Computed values

Task: estimate the hybrid DFT (HSE06) result for a vacancy of O next to interstitial H in monoclinic HfO2 in P21/c (on the O site with 3 Hf neighbours at a mean 2.08 Å, net spin 1 μB at charge +2 and 0 μB at charge +1, in a metastable form at charge +2) (remark: one charge is never the lowest (negative U); the pair isn't bound at some charges).
Answer: mass-weighted displacement ΔQ between the charge states (+2/+1) 3.11 amu^½ Å and largest displacement of an atom between the charge states (+2/+1) 0.14 Å

Q: What does DD-r2SCAN give for Cd on Ga's site next to Zn on Ga's site in wurtzite GaN in P63mc (net spin 1 μB at charge -1 and 0 μB at charge -2, in a metastable form at charge -2) (remark: the pair isn't bound at some charges)?
A: The mass-weighted displacement ΔQ between the charge states (-1/-2) is 1.39 amu^½ Å and the largest displacement of an atom between the charge states (-1/-2) is 0.07 Å.

Task: estimate the hybrid DFT (HSE06) result for Pb substituting for Mg (PbMg) in magnesium oxide (MgO) (net spin 1 μB at charge +1 and 0 μB at charge 0).
Answer: mass-weighted displacement ΔQ between the charge states (+1/0) 1.04 amu^½ Å and largest displacement of an atom between the charge states (+1/0) 0.09 Å

Q: What does DD-r2SCAN give for Cu substituting for Si (CuSi) in 3C-silicon carbide (net spin 2 μB at charge -1 and 1 μB at charge -2) (remark: the spin is unsure)?
A: The mass-weighted displacement ΔQ between the charge states (-1/-2) is 0.74 amu^½ Å and the largest displacement of an atom between the charge states (-1/-2) is 0.05 Å.

Q: What does DD-r2SCAN give for the Sb–Si complex (Sb(Si)–Si(i)) in silicon (Si) (net spin 1 μB at charge 0 and 0 μB at charge -1) (remark: it has rearranged away from the named sites)?
A: The mass-weighted displacement ΔQ between the charge states (0/-1) is 1.01 amu^½ Å and the largest displacement of an atom between the charge states (0/-1) is 0.07 Å.

Task: estimate the HISS result for Rh substituting for Sn (RhSn) in rutile tin dioxide (net spin 1 μB at charge 0 and 0 μB at charge -1).
Answer: mass-weighted displacement ΔQ between the charge states (0/-1) 1.01 amu^½ Å and largest displacement of an atom between the charge states (0/-1) 0.08 Å

Task: estimate the HISS result for the Zn–vacancy complex (ZnIn–VIn) in bixbyite indium oxide (on the In site with 6 O neighbours at a mean 2.18 Å and the In site with 6 O neighbours at a mean 2.19 Å, net spin 4 μB at charge +2 and 3 μB at charge +1) (remark: the same atoms are lower as another defect; the spin is unsure).
Answer: mass-weighted displacement ΔQ between the charge states (+2/+1) 3.16 amu^½ Å and largest displacement of an atom between the charge states (+2/+1) 0.18 Å

Q: What does DFT (r2SCAN) give for Pt substituting for Al (PtAl) in alpha-alumina in R-3c, #167 (net spin 1 μB at charge 0 and 2 μB at charge -1)?
A: The mass-weighted displacement ΔQ between the charge states (0/-1) is 2.25 amu^½ Å and the largest displacement of an atom between the charge states (0/-1) is 0.14 Å.

Task: estimate the DFT (r2SCAN) result for the N–vacancy complex (NO–VGa) in beta-gallium oxide (on the Ga site with 4 O neighbours at a mean 1.84 Å and the O site with 3 Ga neighbours at a mean 1.87 Å, net spin 1 μB at charge +1 and 2 μB at charge 0, in a metastable form at charge +1) (remark: it has rearranged away from the named sites; the same atoms are lower as another defect; one charge is never the lowest (negative U)).
Answer: mass-weighted displacement ΔQ between the charge states (+1/0) 5.45 amu^½ Å and largest displacement of an atom between the charge states (+1/0) 0.75 Å

Task: estimate the HISS result for F on O's site next to a vacancy of O in α-quartz SiO2 in P3221 (net spin 0 μB at charge +1 and 1 μB at charge 0).
Answer: mass-weighted displacement ΔQ between the charge states (+1/0) 4.74 amu^½ Å and largest displacement of an atom between the charge states (+1/0) 0.74 Å

Q: What does DD-r2SCAN give for the Ta–H complex (Ta(Hf)–H(i)) in HZO (HfZrO4) in Pc, #7 (net spin 1 μB at charge -1 and 0 μB at charge -2, in a metastable form at charge -2)?
A: The mass-weighted displacement ΔQ between the charge states (-1/-2) is 4.81 amu^½ Å and the largest displacement of an atom between the charge states (-1/-2) is 0.26 Å.

Task: estimate the hybrid DFT (HSE06) result for near-interfacial O_i defect in an a-Al2O3/a-InGa3Zn2O8 stack (6.9 Å into the amorphous InGa3Zn2O8 from interface 2, bonded to 2 O at charge +2, bonded to 1 Ga + 2 In at charge -2) (remark: one site in one model; a metastable level; includes a wider rearrangement of the stack; the defect moves or rebonds away from this site; not converged with the cell's size; its depth differs with its charge; this method missed its lab check; includes rebonding).
Answer: mass-weighted displacement ΔQ between the charge states (0/-1) 22.0 amu^½ Å

Task: estimate the hybrid DFT (HSE06) result for the Zn–vacancy complex (ZnAl–VAl) in aluminum nitride (AlN) (net spin 2 μB at charge -2 and 1 μB at charge -3, in a metastable form at charge -3) (remark: the pair isn't bound at some charges).
Answer: mass-weighted displacement ΔQ between the charge states (-2/-3) 1.11 amu^½ Å and largest displacement of an atom between the charge states (-2/-3) 0.12 Å

Task: estimate the DD-r2SCAN result for Sn substituting for Zn (SnZn) in zinc oxide (ZnO) (net spin 0 μB at charge +2 and 1 μB at charge +1).
Answer: mass-weighted displacement ΔQ between the charge states (+2/+1) 1.20 amu^½ Å and largest displacement of an atom between the charge states (+2/+1) 0.10 Å

Q: What does hybrid DFT (HSE06) give for the Ti–H complex (Ti(Si)–H(i)) in beta-silicon nitride (net spin 1 μB at charge -2 and 0 μB at charge -3, in a metastable form at charge -2) (remark: the pair isn't bound at some charges)?
A: The mass-weighted displacement ΔQ between the charge states (-2/-3) is 2.21 amu^½ Å and the largest displacement of an atom between the charge states (-2/-3) is 0.19 Å.

Q: What does DFT (r2SCAN) give for Al on Zn's site next to a vacancy of Ga in InGaZnO4 in P2/m (with its cations ordered, net spin 1 μB at charge -1 and 0 μB at charge -2) (remark: one charge is never the lowest (negative U); the same atoms are lower as another defect)?
A: The mass-weighted displacement ΔQ between the charge states (-1/-2) is 1.17 amu^½ Å and the largest displacement of an atom between the charge states (-1/-2) is 0.06 Å.